DFT results

the (101̄0) LaCu₃Ge₂ surface (P6₃/mmc) (3.5 Å thick) was studied in GGA-PBEsol (remark: doubtful), where its density of states within about 0.2 eV of the Fermi level equals 0.485 states/eV per atom.

Within mBEEF, a neutral Zr vacancy (site 2 of 2) in Zr2Ti3NbN6 (Pmm2) (48-atom cell) is found to have a density of states within about 0.4 eV of the Fermi level of 0.389 states/eV per atom.

CuC₄NH₃I (P1̄) was studied in r²SCAN+D3(BJ), where its formation energy equals -0.1 eV per atom.

Within HISS, Tl2MnSnCl6 (R-3) (remark: not the ground state) is found to have a magnetic moment of 0.5 μB per atom.

Within GGA-PBEsol, a (110) film of Mn2Fe3Co2 (about 11 Å thick (on the ordered crystal's own axes)) is found to have a magnetic moment of 1.8 μB per atom.

NaLiRaSnSe₄ (I4̄) was studied in r²SCAN, where its hole mass (harmonic mean over directions) equals 1.186 m_e and its energy of mixing from Li2RaSnSe4 and Na2RaSnSe4 in the I-42m structure equals -8.725 meV/atom.

Silicon replacing carbon in NbCrGaC (P6₃mc) (substituted fraction x = 1/8) was studied in HSE06, where its density of states within about 0.4 eV of the Fermi level equals 0.360 states/eV per atom.

Within optB86b-vdW, Ni₅Al₃ (Cmmm) is found to have a density of states within about 0.4 eV of the Fermi level of 0.452 states/eV per atom.

A neutral tungsten-on-vanadium antisite in V₆WO₁₂ (R3̄) (simulation box of 38 atoms) was studied in r²SCAN (remark: doubtful: the average over energy may be far from the value at the Fermi level itself, and can even change the other way), where its density of states within about 0.4 eV of the Fermi level equals 0.216 states/eV per atom and its spin polarisation near the Fermi level equals 70.09 %.

rocksaline MgMoN₂ was studied in HSE06, where its theoretical smallest direct gap equals 2.384 eV.

the (101) Hf₅Fe₄Al surface (P4/mmm) (12.2 Å thick) was studied in PET-OMat-S (machine-learned potential), where its surface energy equals 2.2 J/m².

Within r²SCAN+D3(BJ)+SOC, Au₂Cu₃InSn₆ (Cm) is found to have a density of states within about 0.4 eV of the Fermi level of 0.342 states/eV per atom.

Within MACE-MPA-0 (machine-learned potential), Mg2CdZn2Se5 (Imm2) is found to have a volume of 26 Å³ per atom.

A (11-20) film of PtAu3 (about 7 Å thick ({110} on the underlying cubic axes), with Li for the outermost Au) was studied in HSE06, where its work function equals 3.3 eV.

Be₃HgSe₄ (P4̄3m) was studied in TASK, where its electron effective mass equals 0.18 electron masses.

TiP₄ (Cmmm) was studied in HSE06, where its formation energy equals -0.4 eV per atom.